formula	symmetry	functional	result
KOs(PO4)2	C2/m	r²SCAN	crystallographic density Dx 4.13 g cm⁻³; atomization energy per atom 5.21 eV atom⁻¹
tetragonal CsHgI₃	P4/mbm	HSE	theoretical electronic band gap 0.7 eV
tetragonal Mn₄Ni₂RhPd	I4/mmm	r²SCAN	theoretical electronic band gap 0.0 eV
NaH2IO5	P-1	r²SCAN+rVV10	theoretical smallest direct band-gap energy Eg,dir 2.65 eV